DFT results

- AlRu [#221], Zr replacing Al (Zr_Al): optB86b-vdW on r²SCAN geometries (remark: not checked against measurements) solution energy of Zr relative to bulk Zr and bulk Al -0.08 eV
- RhSi [Pnma], interstitial V: DFT (r2SCAN) (remark: not checked against measurements) solution energy of V relative to bulk V 2.98 eV
- V2N [P-31m], interstitial Sb: PBEsol on r²SCAN geometries (remark: not checked against measurements) solution energy of Sb relative to bulk Sb 7.13 eV
- Sb atom dissolved interstitially in amorphous Si3N4, q = -1, midgap Fermi level, mean over the most stable site in each supercell: PBEsol on r²SCAN geometries (remark: not checked against measurements; a learned potential made the glass; the guest binds to a flaw of the glass in some cells; this method may prefer other sites) solution energy referenced to bulk Sb 2.82 eV, solution energy relative to a free Sb atom -0.28 eV
- AlTi2C [#194], Ni in an interstitial position (Ni_i): RPBE on r²SCAN geometries (remark: not checked against measurements) solution energy of Ni relative to bulk Ni 0.00 eV
- TiSi [#62], Ta replacing Si (Ta_Si), rich limits from the elemental reference phases or the onset of spontaneous vacancy formation, neglecting secondary compound phases: DFT (r2SCAN) (remark: not checked against measurements) heat of solution of bulk tantalum at the Ti-rich limit 1.92 eV, heat of solution of bulk tantalum at the Si-rich limit 3.53 eV
- TiRu [#221], Zn replacing Ti (Zn_Ti): DFT (r2SCAN) (remark: not checked against measurements; may not be converged with the cell's size) solution energy of Zn relative to bulk Zn and bulk Ti 0.97 eV
- TiB2 [#191], Cd in an interstitial position (Cd_i): optB86b-vdW on r²SCAN geometries (remark: not checked against measurements; may not be converged with the cell's size; it pushes an atom of B off its site) solution energy of Cd relative to bulk Cd 12.78 eV
- K atom dissolved interstitially in amorphous Ru70Ta30, relaxed from the largest voids, site-averaged: RPBE on r²SCAN geometries (remark: not checked against measurements; a learned potential made the glass) solution energy referenced to bulk K 5.27 eV
- Ti atom dissolved interstitially in amorphous Si4O5N2, q = +2, midgap Fermi level, mean over the most stable site in each supercell: r²SCAN+rVV10 on r²SCAN geometries (remark: not checked against measurements; a learned potential made the glass; charge or spin leaves the guest in some cells) solution energy referenced to bulk Ti 1.29 eV, solution energy relative to a free Ti atom -3.59 eV
- an extra Ga atom in amorphous TiO2, charge +3, Fermi level at mid-gap, mean over cells' lowest sites: r²SCAN+rVV10 on r²SCAN geometries (remark: not checked against measurements; a learned potential made the glass) solution energy referenced to bulk Ga -3.88 eV, solution energy relative to a free Ga atom -6.91 eV
- Ru2Al3 [I4/mmm], Cr on Al's site, the lowest of the inequivalent sites, rich limits set by the pure elements or spontaneous vacancies, ignoring other compounds: PBEsol on r²SCAN geometries (remark: not checked against measurements) heat of solution of bulk chromium at the Ru-rich limit 0.57 eV, heat of solution of bulk chromium at the Al-rich limit 1.69 eV